When a Li substitutional on Zr (Li_{Zr}) in Pb₂ZrTiO₆ [R3m] is calculated with HSE06, the dNN(Li–O) at q = -3 is 1.98 Å and the displacement of Li from the lattice site in charge state -3 is 0.06 Å.
We ran DD-RSH-CAM on interstitial Li in rhombohedral BaTiO3 [R3m] and found that its dNN(Li–O) at q = +1 is 1.91 Å and its dNN(Li–O) at q = 0 is 1.92 Å.
We ran r²SCAN on a Li substitutional on Zr (Li_{Zr}) in ZrSiO₄ [I4₁/amd] and found that its dNN(Li–O) at q = -3 is 2.14 Å and its displacement of Li from the lattice site in charge state -3 is 0.03 Å.